AlGa$_2$Ta, (100) thin film, thickness ≈ 11 Å, indexed as {110} in the underlying tetragonal cell; GGA-PBEsol; workfunction 4.3 eV
Pt$_5$TiMg$_4$ (#123), (110) facet, 6.2 Å thick film; HSE06; workfunction 4.2 eV